Calculated properties

MnRhTe (F-43m), (110) surface, 8.6 Å film | r²SCAN | density of states within about 0.2 eV of the Fermi energy: 0.460 states/eV per atom | spin polarisation near the Fermi level: 62.02 % | maximum spin magnetic moment on a single atom: 4.115 Bohr magnetons